DFT results

TaHf3C2N2 in Cmmm, neutral tantalum vacancy (V_Ta), 32-atom host supercell, chemical potentials taken from the elemental phases
functional: DFT (r2SCAN)
formation energy: 1.98 eV

Al3BP3As in Pmm2, carbon substitutional on arsenic (C_As), 1 of 4 replaced
functional: hybrid DFT (HSE06)
remark: doubtful: it includes the strain energy of another functional's geometry
substitution energy: 1.85 eV

GaZnNO in Pmc2_1, (010) face, thickness t = 11.2 Å
functional: DFT (r2SCAN)
ionization energy: 6.00 eV

Nb4VIr5 in P4/mmm, (110) surface, 6.0 Å film
functional: HSE12
work function: 4.58 eV